Simulation summary

## CrMn6Al5 (Cmmm)
DFT-r2SCAN results
calculated band gap: 0.00 eV

## rhombohedral ordered Rb₀.₅Na₀.₅AlBr₄ (#148)
DFT-HSE06 results
calculated band gap: 5.57 eV